First-principles data

L10 NiCu, -1.6% isotropic strain within the (001) plane | r2SCAN | volume: 10.7 Å³/atom
In$_2$AlP$_2$As in P3m1, +3% isotropic strain within the (0001) plane | GW (G0W0@PBE) | calculated VBM–CBM gap: 0.89 eV
CdSnGe$_2$O$_4$ in Cm | LDA | volume: 13.6 Å³/atom
alpha-CsCl, +1.5% (110) biaxial strain, out-of-plane dimension fixed | PBEsol | calculated smallest direct gap: 4.691 eV; vs experiment: unstrained CsCl (CsCl type, Pm-3m): band gap 8.3 eV (mostly low-temperature values)